BaV2F12 in P1, 2D sheet, 2 layers thick; PET-MAD-S 1.6+D3(BJ) (machine-learned potential); energy of cleavage: 0.16 J/m²
NbMo2S5Se in Cm, 2D sheet, 1L nanosheet; r²SCAN+D3(BJ); energy of cleavage: 0.48 J/m²
Zr2SSe3 in Pmn21, 2D sheet, 4 layers thick; r²SCAN+rVV10; energy of cleavage: 0.30 J/m²
Sn3O4 in P21/c, sheet, 1 layer; HSE06+D3; energy of cleavage: 0.29 J/m²
SbGaSe2Te in Pm, 2D sheet, 2 layers thick; HSE06+D3; energy of cleavage: 0.26 J/m²
La2SnI2 in P-3m1, 2D sheet, 2 layers thick; PET-OMat-S+D3(BJ) (machine-learned potential); energy of cleavage: 0.23 J/m²
TiMoSe4 in Cm, 2D sheet, 3 layers thick; rVV10; energy of cleavage: 0.51 J/m²
TiSnS3Se in Pm, sheet, 2 layers; rev-vdW-DF2; energy of cleavage: 0.36 J/m²
VPO5 in P4/nmm, sheet, 2 layers; HSE06+D3; energy of cleavage: 0.28 J/m²
tantalum triselenide in P21/m, 2D sheet, 2 layers thick; r²SCAN+D3(BJ); energy of cleavage: 0.46 J/m²
LaH2Cl in R-3m, sheet, 1 layer; r²SCAN+D4; energy of cleavage: 0.17 J/m²
AuGaTe2 in Ibam, 2D sheet, 2 layers thick; PET-OMAD-S+D3(BJ) (machine-learned potential); energy of cleavage: 0.84 J/m²
CaTlBr3 in P21/m, 2D sheet, 2 layers thick; rVV10; energy of cleavage: 0.31 J/m²
HfPt2S2Se4 in C2/m, 2D sheet, 2 layers thick; r²SCAN+D3(BJ); energy of cleavage: 0.39 J/m²
Hf2ZrS3Se3 in P31m, 2D sheet, 2 layers thick; HSE06+D3; energy of cleavage: 0.25 J/m²
1T-titanium disulfide, 2D sheet, 3 layers thick; r²SCAN+D3(BJ); energy of cleavage: 0.44 J/m²